Simulation summary

PBEsol gives MnCu2Al Heusler alloy (Fm-3m) a magnetization M of 0.9 Bohr magnetons per atom. In the lab, it shows a saturation moment per atom of 1.02 μB (printed as average moment per Mn atom). r2SCAN predicts that the (100) Ga₂PtZr₂ surface (No. 127) (t_film = 16.2 Å) has an avg. NN distance rNN of 2.629 Å, a film thickness measured between the outermost atomic centers of 15.35 Å and a minimum distance between any two atoms of 2.497 Å. r2SCAN gives CuCe₂O₄ (No. 139) a magnetization M of 0.2 Bohr magnetons per atom. vdW-DF-cx gives Au substituting for V in orthorhombic CaVO3 (Pnma) (1 in 8) (remark: doubtful: it includes the strain energy of another functional's geometry) a substitution energy of 7.9 eV. r2SCAN gives BeMgSi₂As₂P₂ (No. 5) a polycrystalline shear wave velocity of 3.897 km s⁻¹ and a Debye temperature from elastic wave velocities of 475.7 K. HISS predicts that a two-dimensional structure of Mo₂SSe₂Te (remark: doubtful) has a VBM depth below vacuum of 5.5 eV. r2SCAN gives lithium zinc phosphate (LiZnPO₄) (No. 82) a cell length a of 4.710 Å and a cell length c of 7.424 Å. r2SCAN predicts that Fe substituting for Al (Fe_Al) in Al₃In₂RhY₃ (No. 157) (1 of 9 replaced) has a cell length a of 7.142 Å, a cell length c of 4.432 Å, a doped-site bond distance d_avg, averaged over the 6 nearest neighbours of 2.730 Å and a volume change per atom of -0.153 %. LDA gives a sheet of rhombohedral CrCl3 (R-3) (2 layers) a conduction band minimum below the vacuum level of 5.2 eV. MVS predicts that the (110) Pt₃Sb₂ surface (No. 72) (t_film = 22.3 Å) has a work function of 4.6 eV. N12 gives a neutral F vacancy (V_F) (site 1 of 3) in Y₂CsF₇ (No. 65) (relative to the pure elements, supercell of 40 atoms) (remark: doubtful: it includes the strain energy of another functional's geometry) an E_form of 7.1 eV. HSE06+D3(BJ) predicts that P substituting for Se (P_Se) in Ti₃Se₂ (No. 139) (1 of 10 replaced) (remark: doubtful: it includes the strain energy of another functional's geometry) has a substitution energy of 0.8 eV. HSE06 predicts that a neutral C self-interstitial (Cᵢ) in ZrHf₄CN₄ (No. 107) (relative to the pure elements, supercell of 50 atoms) (remark: doubtful: it includes the strain energy of another functional's geometry) has an E_form of 4.1 eV. PET-OMAD-S (machine-learned potential) gives a neutral Ge vacancy (V_Ge) (site 1 of 4) in SnGe₄S₂Se₃ (No. 160) (relative to the pure elements, supercell of 40 atoms) an E_form of 0.2 eV. MS0 predicts that a neutral vanadium-on-Mo antisite (next to 1 V and 7 W) in Mo₆W₅V (No. 71) (relative to the pure elements, supercell of 24 atoms) (remark: doubtful: it includes the strain energy of another functional's geometry) has an E_form of -0.3 eV. r2SCAN gives a neutral Pt vacancy (V_Pt) (4-fold site) in Pt₂GdGe₂ (No. 129) (supercell of 30 atoms) a density of states within about 0.4 eV of the Fermi energy of 0.466 states/eV per atom, a spin polarization P close to the Fermi level of -3.62 %, a net spin magnetic moment per cell of 43.42 μB and a maximum site-projected spin moment of 6.827 μB. r2SCAN gives the (001) surface plane of roterbärite (BiPdCuSe₃) (t_film = 6.7 Å) a VBM depth below vacuum of 5.3 eV. r2SCAN predicts that a neutral B interstitial defect (Bᵢ) in Pd₃Sb₂S₂ (No. 199) (relative to the pure elements, supercell of 28 atoms) (remark: doubtful: the cells may differ in a second way, such as a distortion that only some of them made, so their differences needn't come from the stated change) has an E_form of 1.8 eV. PBEsol gives Mn5Ge (Cmmm) (remark: doubtful) a density of states within about 0.2 eV of the Fermi energy of 1.103 states/eV per atom, a spin polarization P close to the Fermi level of 8.85 %, a polycrystalline shear modulus in the Voigt-Reuss-Hill approximation of 91.22 GPa, a Hill-averaged Young's modulus of 239.1 GPa, a maximum site-projected spin moment of 2.489 μB and a VRH Poisson's ratio of 0.311. PBEsol predicts that Fe2CoGe (F-43m) has a density of states within about 0.4 eV of the Fermi energy of 0.632 states/eV per atom, a spin polarization P close to the Fermi level of -0.96 % and a maximum site-projected spin moment of 2.666 μB. PBEsol gives the (111) Ru₃V surface (No. 221) (t_film = 10.8 Å) a surface energy per unit area of 2.6 J/m^2. r2SCAN predicts that Ru substituting for Sr (Ru_Sr) (4-fold site) in strontium hafnate (SrHfO₃) (No. 63) (1 of 8 replaced) has a calculated occupied-unoccupied gap of 1.058 eV. HISS gives the (112̄0) Zn₂MgN₂ surface (No. 164) (t_film = 8.3 Å) a calculated minimum vertical band gap of 1.690 eV. SOGGA gives the (110) Ag₂YLa surface (No. 225) (t_film = 10.4 Å) (remark: doubtful: it includes the strain energy of another functional's geometry) a surface energy per unit area of 1.0 J/m^2. PBEsol predicts that a neutral Sn vacancy (V_Sn) in Sn₃Zn₆Sr₂ (No. 157) (supercell of 33 atoms) has a density of states within about 0.4 eV of the Fermi energy of 0.327 states/eV per atom. N12-SX predicts that the (100) PoGa₂Se₄ surface (No. 87) (t_film = 7.5 Å) has a conduction band minimum below the vacuum level of 3.8 eV. LDA predicts that Al₄ZnNi (No. 141) (remark: doubtful: it includes the strain energy of another functional's geometry) has a formation enthalpy of -0.3 eV per atom. rev-vdW-DF2 gives Bi₅Pd₆AsSb₂ (No. 1) (large pair separation) a density of states within about 0.4 eV of the Fermi energy of 0.464 states/eV per atom. PBEsol+D3(BJ) gives the (110) surface of In2SeS (Pmn21) (11.4 Å film) a conduction band minimum below the vacuum level of 4.9 eV. r2SCAN predicts that a neutral N vacancy (next to 1 Al, 2 Ga and 1 Sc) in Sc2GaAlN4 (Pm) (32-atom cell, from the pure elements) has an E_form of 3.9 eV. rVV10 predicts that InGeTe₃ (No. 162) has a bulk modulus B0 of 27 GPa. LDA gives the (110) surface of Sc5In4Ga (P4/mmm) (9.0 Å film) a work function of 3.5 eV.